First-principles data

monoclinic tungsten molybdenum gallium silicide WMo$_2$GaSi$_5$ (C2) was studied in r2SCAN, where its ΔH$_f$ equals -0.34 eV atom⁻¹. Within r2SCAN+rVV10, orthorhombic Mg$_2$CuLiCs$_2$Te$_4$ (C222) is found to have a ΔH$_f$ of -1.08 eV atom⁻¹. monoclinic bismuth nickel manganese oxide Bi$_2$NiMn$_2$O$_8$ (C2/m) was studied in r2SCAN+U+rVV10, where its ΔH$_f$ equals -1.58 eV atom⁻¹. Within r2SCAN+rVV10, monoclinic SiHSF (Pm) is found to have a ΔH$_f$ of -1.33 eV atom⁻¹.